DFT results

Ir2ZnSn2 (Pmmn); PBEsol; E_f -0.2 eV atom⁻¹